| Compound | Case | Method | Remark | Energy difference from the monoclinic phase, E − E_monoclinic [meV per formula unit] |
|---|---|---|---|---|
| ZrO2 in the antipolar Pbca structure, dual-substituted on the cation sublattice with 6.25% Al and 6.25% V | zero pressure, one Zr28Al2V2O64 SQS | r²SCAN | not checked against measurements | 74.2 |